Mg5Zn2In [Fmmm], neutral O interstitial, 32-atom cell, from the pure elements | DFT (LDA) (remark: doubtful: it includes the strain energy of another functional's geometry) | E_f -4.33 eV